## ordered Mg₀.₆Zn₀.₄O(110) surface in No. 139, 6.4 Å thick layer
DFT (r2SCAN) results
remark: doubtful: it includes the strain energy of another functional's geometry
specific surface energy: 1.06 J m⁻²

## Ti4HgPbC2 in P-6m2, (11-20) surface, 4.7 Å film
DFT (r2SCAN) results
remark: doubtful: it includes the strain energy of another functional's geometry
specific surface energy: 2.03 J m⁻²